DFT results

formula	theory	remark	ΔH$_r$ at 298 K [eV]
reaction RuCl2(CO)3(g) → Ru(s) + Cl2(g) + 3 CO(g)	ωB97M(2) with measured sublimation enthalpies	the same calculation in ωB97M-V missed its lab check	3.29